Simulation summary

When the intermediate formed during Si–O scission of Si(OSiH3)2(OCH3)-OSiH3 (SiO2 model cluster) by HF2⁻ in water (3 further explicit waters, etchant at 1 mol/L, associative path; at this point: adduct) is calculated with B3LYP-D4/C-PCM, the Si-O distance (bond to the leaving group) is 1.673 Å, the Si-F distance (new bond) is 1.757 Å and the angle between the new bond and the bond to the leaving group is 89 degrees.
When a layer of atomic O on the Si-terminated Mo3Si(110) surface (4.4 O atoms/nm²) is calculated with BEEF-vdW on rescaled rev-vdW-DF2 geometries (remark: the same calculation in rev-vdW-DF2 missed its lab check on pure metals), the mean adsorption energy per O atom (O taken from gaseous H2O minus H2, negative if exothermic) is -0.70 eV.
When Al2O3 [R-3c] (corundum-type structure, in shear on (01-12) along [0-111], other stresses relaxed) is calculated with DFT (PBEsol), the true shear stress (at 1.4% shear strain) is 2.46 GPa, the true shear stress (at 3.5% shear strain) is 6.19 GPa, the true shear stress (at 7% shear strain) is 12.4 GPa, the true shear stress (at 10.5% shear strain) is 18.4 GPa, the true shear stress (at 14% shear strain) is 23.9 GPa and the true shear stress (at 17.5% shear strain) is 28.5 GPa.
We ran PBEsol + non-self-consistent spin-orbit coupling on rescaled r²SCAN geometries on a free-standing 1.65 nm diameter [100] nanowire of MoSi2 [I4/mmm] (51 atoms per repeat, as Mo17Si34) (remark: functionals differ widely on its moments; its moments gain little, and may vanish with more k-points) and found that its density of states at the Fermi level is 0.442 states/(eV atom).
We ran rev-vdW-DF2 on BHN(C(CH3)(NCH(CH3)2))(CH(CH3)2)* on Co(0001) (remark: this method missed its lab check) and found that its formation energy (against BH3(g), NH3(g), CH4(g) and H2(g)) is 3.43 eV.
We ran hybrid DFT (HSE06) on LaPd2Sb2 [P4/nmm] (r2SCAN structure) and found that its product ρλ of resistivity and mean free path (constant mean free path, along a) is 18.4 ×10⁻¹⁶ Ω m², its product ρλ of resistivity and mean free path (constant mean free path, along c) is 29.5 ×10⁻¹⁶ Ω m² and its product ρλ of resistivity and mean free path (constant mean free path, from the conductivity's mean over directions) is 21.1 ×10⁻¹⁶ Ω m².
When the reaction SiCl2F2* → SiClF2* + Cl* on Si/Ti-terminated C54-TiSi2(131) (axes a < b < c) is calculated with r²SCAN+rVV10//rev-vdW-DF2 (remark: not checked against measurements), the reaction energy (each species adsorbed separately) is -2.30 eV.
We ran r²SCAN+rVV10 on a free-standing (001) film of 11 cation layers cut from rutile (P42/mnm) SnO2 (bare) (remark: not checked against measurements) and found that its surface stress along the cell's 4.75 Å edge (positive if tensile) is 2.76 N/m, its surface stress perpendicular to the cell's 4.75 Å edge (positive if tensile) is 2.75 N/m and its magnitude of the shear surface stress along the cell's 4.75 Å edge is 4.33 N/m.
When a surface Ru atom (bonded to 9 Ru, and to Cl of the adsorbate; 1.2 Å below the adsorbate-free surface's top heavy atom; one of 3 alike) beside reacted InCl3 (split into In (on Ru) and 3 × Cl (on Ru)) on Ru(0001) with one hcp-bound O atom per four top-layer Ru atoms (2×2 periodicity) (coverage 0.99 per nm²) is calculated with PBEsol ΔSCF on r²SCAN+rVV10 geometries (remark: its lab check passed, but had no case like this; other products may be lower), the core-level Ru 3d5/2 binding energy (from the Fermi level, calibrated to one measured line) is 279.79 eV and the core-level Ru 3d5/2 binding-energy shift (relative to the substrate's own line) is -0.20 eV.
When Zr in place of one Rh atom 2.2 Å below the Rh(111) surface is calculated with rev-vdW-DF2 (remark: this method missed its lab check on pure metals), the substitution energy (Zr taken from solid Zr, Rh returned to solid Rh) is -2.69 eV and the segregation energy (from the like site 4.3 Å deep, negative if this site is favored) is -0.57 eV.
We ran ωB97X-D3(BJ) on gaseous NbOBr2⁺ (singlet, cation of: dibromooxoniobium) and found that its zero-point energy is 0.145 eV.
When an In atom (bonded to 5 O; to 6 O without the defect; 2.60 Å from the defect) at an O vacancy holding two H (charge +2; as one H on metal and a hydroxyl; the missing O was bonded to 2 In, 1 Ga and 1 Zn; nearest metals Zn at 1.9 Å, In at 2.2 Å, Ga at 2.4 Å, In at 2.6 Å and Zn at 3.2 Å) in a-InGaZnO (In:Ga:Zn = 2:1:2) is calculated with LAK on r²SCAN geometries (remark: such values missed their lab check, which had only other elements; a learned potential made the glass), the quadrupole coupling C_Q of ¹¹⁵In is -179 MHz.